DFT (r2SCAN) run on Nb2MnCo9 (space group P4/mmm) finished: interband imaginary permittivity ε″ at 3 eV = 22, interband imaginary permittivity ε″ at 5 eV = 7.6
DFT (r2SCAN) run on Ca2Pt4Ga3Ge (space group P-4m2) finished: C11 = 145 GPa, C12 = 96.1 GPa, C13 = 113 GPa, C33 = 166 GPa, C44 = 41.8 GPa, C66 = 38.3 GPa